Calculated properties

| Compound | Symmetry | Functional | Result |
|---|---|---|---|
| Tl2ZrF6 (thallium zirconium fluoride) | P-3m1, No. 164 | r2SCAN+rVV10 | highest vibration at Γ, without the longitudinal shift 574 cm⁻¹; strongest Raman line between 120 and 400 cm⁻¹ 201 cm⁻¹; scattering efficiency of the strongest Raman line between 120 and 400 cm⁻¹ 55.7 10⁻⁹ per cm and steradian; scattering efficiency of all the Raman lines between 120 and 400 cm⁻¹, longitudinal ones aside 64.4 10⁻⁹ per cm and steradian; share of the strongest Raman line between 120 and 400 cm⁻¹ in the spectrum's area 39 % |
| Rb2(N3)Br | I4/mmm, No. 139 | DFT-r2SCAN | highest vibration at Γ, without the longitudinal shift 2120 cm⁻¹; strongest Raman line between 120 and 400 cm⁻¹ 168 cm⁻¹; scattering efficiency of the strongest Raman line between 120 and 400 cm⁻¹ 396.2 10⁻⁹ per cm and steradian; scattering efficiency of all the Raman lines between 120 and 400 cm⁻¹, longitudinal ones aside 396.2 10⁻⁹ per cm and steradian; share of the strongest Raman line between 120 and 400 cm⁻¹ in the spectrum's area 73 % |
| CsCd2As4 | I4/mmm | DFT-r2SCAN | highest vibration at Γ, without the longitudinal shift 230 cm⁻¹; lowest optical vibration 26 cm⁻¹; frequency of Cs in step with its own copies 40 cm⁻¹ |
| SrAl2Ge2 (strontium aluminum germanide) | P-3m1, No. 164 | DFT-r2SCAN | highest vibration at Γ, without the longitudinal shift 311 cm⁻¹; lowest optical vibration 82 cm⁻¹; frequency of Sr in step with its own copies 108 cm⁻¹ |